Simulation summary

1. tetragonal Fe$_2$NiH (space group I4mm), transition: Curie: r2SCAN linear response, Monte Carlo linear-response Curie temperature T$_C$ 1677 K